crystal	case	functional	remark	result
amorphous indium-zinc oxide (2:1 In:Zn)	In atom (bonded to 5 O at 2.09 to 2.25 Å), defect-free, melt-quenched sample 8	LAK on r2SCAN geometries	such values missed their lab check, which had only other elements; a learned potential made the glass; the sign means little, as η is near 1	quadrupole coupling constant C_Q of ¹¹⁵In -217 MHz
non-crystalline In–Ga–Zn oxide with [In]:[Ga]:[Zn] = 3:1:2	In atom (bonded to 6 O; 3.81 Å from the defect) at an O vacancy holding one H (charge -1; as H on metal; the missing O was bonded to 1 In and 2 Zn; nearest metals Zn at 1.8 Å, Zn at 2.0 Å, In at 2.1 Å, In at 3.3 Å and Ga at 3.4 Å)	r2SCAN	such values missed their lab check, which had only other elements; a learned potential made the glass; it may ionize in a larger cell; metals trap two of the electrons, and in HSE06 such forms are almost never as stable as charge +1	quadrupole coupling constant C_Q of ¹¹⁵In 320 MHz; EFG tensor asymmetry 0.41
non-crystalline In–Ga–Zn oxide with [In]:[Ga]:[Zn] = 1:1:2	In atom (bonded to 5 O; 2.83 Å from the defect) at interstitial H (charge +1; as a hydroxyl; nearest metals Ga at 2.5 Å, Zn at 2.6 Å, Ga at 2.7 Å, In at 2.7 Å and In at 2.8 Å)	r2SCAN	such values missed their lab check, which had only other elements; a learned potential made the glass; includes a lasting rearrangement of the glass	quadrupole coupling constant C_Q of ¹¹⁵In 222 MHz; EFG tensor asymmetry 0.73
non-crystalline In–Ga–Zn oxide with [In]:[Ga]:[Zn] = 5:1:6	In atom (bonded to 6 O; 3.77 Å from the defect) at an O vacancy (charge 0; the missing O was bonded to 1 In and 2 Zn; nearest metals In at 1.3 Å, Zn at 1.7 Å, Zn at 2.7 Å, Zn at 2.8 Å and Zn at 3.2 Å)	LAK on r2SCAN geometries	such values missed their lab check, which had only other elements; a learned potential made the glass; includes a lasting rearrangement of the glass	quadrupole coupling constant C_Q of ¹¹⁵In 123 MHz
amorphous indium-zinc oxide (5:1 In:Zn)	In atom (bonded to 6 O at 2.14 to 2.46 Å), defect-free, melt-quenched sample 4	LAK on r2SCAN geometries	such values missed their lab check, which had only other elements; a learned potential made the glass	quadrupole coupling constant C_Q of ¹¹⁵In -62 MHz
amorphous In-Zn oxide (In:Zn = 1:2)	In atom (bonded to 6 O; 3.68 Å from the defect) at interstitial H (charge -1; as H on metal; nearest metals Zn at 1.6 Å, Zn at 1.8 Å, Zn at 2.5 Å, In at 2.9 Å and Zn at 3.3 Å)	LAK on r2SCAN geometries	such values missed their lab check, which had only other elements; a learned potential made the glass; usually not the lowest form at this charge	quadrupole coupling constant C_Q of ¹¹⁵In -145 MHz
non-crystalline In–Ga–Zn oxide with [In]:[Ga]:[Zn] = 1:1:4	In atom (with a share of the trapped electrons; neighbours O at 2.14, 2.22, 2.23 and 2.26 Å; nearest metal Zn at 2.63 Å; 4.28 Å from the defect) at interstitial H (charge -1; as a hydroxyl; nearest metals Zn at 2.3 Å, Zn at 2.7 Å, Zn at 2.7 Å, Ga at 2.8 Å and In at 2.8 Å)	LAK on r2SCAN geometries	such values missed their lab check, which had only other elements; a learned potential made the glass; metals trap two of the electrons, and in HSE06 such forms are almost never as stable as charge +1; includes a lasting rearrangement of the glass	quadrupole coupling constant C_Q of ¹¹⁵In -273 MHz; EFG tensor asymmetry 0.43
amorphous indium-zinc oxide (1:3 In:Zn)	In atom (bonded to 5 O; to 6 O without the defect; 2.70 Å from the defect) at an O vacancy holding one H (charge -1; as H on metal; the missing O was bonded to 3 In and 1 Zn; nearest metals In at 1.6 Å, In at 2.0 Å, Zn at 2.3 Å, In at 2.7 Å and In at 3.6 Å)	r2SCAN	such values missed their lab check, which had only other elements; a learned potential made the glass; it may ionize in a larger cell; metals trap two of the electrons, and in HSE06 such forms are almost never as stable as charge +1	quadrupole coupling constant C_Q of ¹¹⁵In -245 MHz; EFG tensor asymmetry 0.66
amorphous In-Ga oxide (In:Ga = 1:1)	In atom (bonded to 5 O and 1 H; to 6 O without the defect; 2.09 Å from the defect) at an O vacancy with one H 3.3 Å away (charge -1; as H on metal; the missing O was bonded to 1 In and 2 Ga; the metals nearest to the vacant site are In at 1.5 Å, Ga at 1.7 Å, Ga at 2.7 Å, Ga at 3.5 Å and In at 3.7 Å)	LAK on r2SCAN geometries	such values missed their lab check, which had only other elements; a learned potential made the glass; metals trap two of the electrons, and in HSE06 such forms are almost never as stable as charge +1	quadrupole coupling constant C_Q of ¹¹⁵In 213 MHz
non-crystalline In–Ga–Zn oxide with [In]:[Ga]:[Zn] = 3:1:1	In atom (bonded to 5 O; 3.42 Å from the defect) at an O vacancy holding two H (charge +2; as one H on metal and a hydroxyl; the missing O was bonded to 1 In and 2 Ga; nearest metals Ga at 1.9 Å, Ga at 2.2 Å, In at 2.8 Å, In at 3.4 Å and In at 3.5 Å)	LAK on r2SCAN geometries	such values missed their lab check, which had only other elements; a learned potential made the glass	quadrupole coupling constant C_Q of ¹¹⁵In 173 MHz
amorphous indium-gallium oxide (3:1 In:Ga)	In atom (bonded to 6 O; to 7 O without the defect; 2.74 Å from the defect) at an O vacancy (charge 0; the missing O was bonded to 4 In; nearest metals In at 1.7 Å, In at 2.3 Å, In at 2.6 Å, In at 2.7 Å and Ga at 2.9 Å)	r2SCAN	such values missed their lab check, which had only other elements; a learned potential made the glass; it may ionize in a larger cell	quadrupole coupling constant C_Q of ¹¹⁵In 139 MHz; EFG tensor asymmetry 0.78
non-crystalline In–Ga–Zn oxide with [In]:[Ga]:[Zn] = 3:2:1	In atom (with a share of the trapped electrons; neighbours O at 2.19, 2.20, 2.25, 2.33 and 2.50 Å; nearest metal In at 2.95 Å; 2.49 Å from the defect) at an O vacancy holding one H (charge -1; as H on metal; the missing O was bonded to 1 In, 1 Ga and 1 Zn; nearest metals In at 1.9 Å, Ga at 2.0 Å, Zn at 2.4 Å, In at 2.5 Å and Ga at 3.0 Å)	LAK on r2SCAN geometries	such values missed their lab check, which had only other elements; a learned potential made the glass; it may ionize in a larger cell; metals trap two of the electrons, and in HSE06 such forms are almost never as stable as charge +1; includes a lasting rearrangement of the glass	quadrupole coupling constant C_Q of ¹¹⁵In 170 MHz; EFG tensor asymmetry 0.68
amorphous indium-zinc oxide (1:1 In:Zn)	In atom (bonded to 5 O; 3.28 Å from the defect) at interstitial H (charge +1; as a hydroxyl; nearest metals Zn at 2.3 Å, Zn at 2.3 Å, Zn at 2.6 Å, Zn at 2.9 Å and In at 3.0 Å)	r2SCAN	such values missed their lab check, which had only other elements; a learned potential made the glass	quadrupole coupling constant C_Q of ¹¹⁵In -152 MHz; EFG tensor asymmetry 0.89
amorphous indium-gallium oxide (2:1 In:Ga)	In atom (bonded to 5 O at 2.06 to 2.42 Å), defect-free, melt-quenched sample 5	r2SCAN with semicore states	such values missed their lab check, which had only other elements; a learned potential made the glass	quadrupole coupling constant C_Q of ¹¹⁵In 282 MHz
non-crystalline In–Ga–Zn oxide with [In]:[Ga]:[Zn] = 1:4:1	In atom (bonded to 6 O; to 5 O without the defect; 3.77 Å from the defect) at interstitial H (charge -1; as H on metal; nearest metals Ga at 1.8 Å, In at 1.9 Å, Ga at 2.8 Å, Ga at 3.0 Å and Zn at 3.2 Å)	r2SCAN	such values missed their lab check, which had only other elements; a learned potential made the glass; usually not the lowest form at this charge	quadrupole coupling constant C_Q of ¹¹⁵In 426 MHz; EFG tensor asymmetry 0.39
non-crystalline In–Ga–Zn oxide with [In]:[Ga]:[Zn] = 2:3:1	In atom (bonded to 6 O; 2.64 Å from the defect) at an O vacancy (charge +2; the missing O was bonded to 2 In, 1 Ga and 1 Zn; nearest metals In at 2.3 Å, In at 2.6 Å, Zn at 2.7 Å, Ga at 2.7 Å and In at 3.4 Å)	HSE06 on r2SCAN geometries	such values missed their lab check, which had only other elements; a learned potential made the glass	quadrupole coupling constant C_Q of ¹¹⁵In 225 MHz